Calculated properties

- orthorhombic Rb2AuAs [Cmcm], on the lattice of Cs2AuAs: GGA-PBEsol softest optical mode frequency at q = 0 (negative if unstable) 34.63 cm-1
- cubic ordered Ge0.375Si0.625 [P-43m]: GFN1-xTB (tight binding) average volume per atom 23 Å3/atom
- tetragonal Zr2RuIn [P4/mmm]: PET-MAD-S 1.6 (machine-learned potential) softest optical mode frequency at q = 0 (negative if unstable) 73.21 cm-1
- orthorhombic CSi11 [Pmm2]: r²SCAN elastic-constant Debye temperature TD 695.1 K
- orthorhombic NaLiBeS2 [Ima2]: r²SCAN (remark: doubtful) directionally averaged hole effective mass (harmonic mean) 1.129 m₀
- orthorhombic GeTiO4 [C2221]: PBEsol+DMFT maximum dynamically screened moment of a d shell in the paramagnetic state 0.043 Bohr magnetons, maximum equal-time d-shell moment 1.207 Bohr magnetons
- orthorhombic GaAlNAs [P2221]: GGA-PBEsol elastic-constant Debye temperature TD 406.3 K
- trigonal MgMoTeO6 [P312]: SevenNet-l3i5 (machine-learned potential) softest optical mode frequency at q = 0 (negative if unstable) 95.00 cm-1